First-principles data

[HSE06] tetragonal Si3Ge2Sn [I-4m2]: calculated bandgap energy = 0.7 eV
[N12] monoclinic BiPSe2I2 [Pm] (remark: doubtful): average electronic part of the relative permittivity = 11.15, static refractive index n(0) averaged over directions = 3.339
[CAM-B3LYP] monoclinic Li2MgThTe4 [P2/m]: calculated direct band gap = 4.317 eV, modulus of rigidity (Hill average) = 15.90 GPa, VRH Young's modulus = 40.85 GPa, Hill-averaged Poisson ratio = 0.285, longitudinal sound velocity vl (polycrystalline) = 3.092 km s⁻¹, polycrystalline transverse sound velocity = 1.697 km s⁻¹
[PBEsol] orthorhombic Zn2GaNO2 [Cmc2_1] (remark: doubtful): average electronic part of the relative permittivity = 5.373, directionally averaged lattice thermal conductivity κL at 300 K = 35.00 W m⁻¹ K⁻¹, Tr(κL)/3 at 300 K with zero isotopic mass variance = 37.13 W m⁻¹ K⁻¹, static refractive index n(0) averaged over directions = 2.318
[r2SCAN] tetragonal AgSn4 [I4/mmm]: formation energy per atom = 0.2 eV/atom
[LDA] BaSrSn [F-43m]: bulk modulus K = 26 GPa
[r2SCAN+rVV10] Ca3Nb2O8 [R-3m]: calculated direct band gap = 4.836 eV
[PBEsol] tetragonal BeCdSi2As4 [I-4]: elastic Debye temperature θD = 360.9 K
[PET-OMat-S (machine-learned potential)] monoclinic MnFe2Co3 [P2/m]: modulus of rigidity (Hill average) = 107.7 GPa, VRH Young's modulus = 267.7 GPa, Hill-averaged Poisson ratio = 0.243, longitudinal sound velocity vl (polycrystalline) = 5.890 km s⁻¹, polycrystalline transverse sound velocity = 3.430 km s⁻¹, elastic Debye temperature θD = 519.2 K
[PBEsol] rhombohedral CsRbK2ZnSb2 [R3m] (remark: without LO-TO splitting): highest phonon wavenumber at q = 0 (without LO–TO splitting) = 282 1/cm
[r2SCAN] cubic mercury(II) telluride (HgTe) [F-43m]: highest zone-center phonon frequency of the computed cell = 127.3 1/cm
[r2SCAN] triclinic CaVBr5Cl [P1] (remark: doubtful: it includes the strain energy of another functional's geometry): formation energy per atom = -1.6 eV/atom
[HSE06] monoclinic Cu2ZnSiS2Te2 [C2], (001)-plane biaxial strain: +1.5%: calculated bandgap energy = 1.8 eV
[HSE06] orthorhombic In5GaP5Bi [Pmm2] (remark: doubtful: it includes the strain energy of another functional's geometry): formation energy per atom = -0.3 eV/atom
[PET-MAD-S 1.6 (machine-learned potential)] rhombohedral Ba4N2FI [R-3m]: modulus of rigidity (Hill average) = 23.12 GPa, VRH Young's modulus = 58.58 GPa, elastic tensor component C11 = 71.71 GPa, elastic tensor component C12 = 26.66 GPa, elastic tensor component C13 = 26.23 GPa, elastic tensor component C33 = 75.60 GPa
[HSE06] kesterite Ag2ZnSnTe4: calculated bandgap energy = 0.9 eV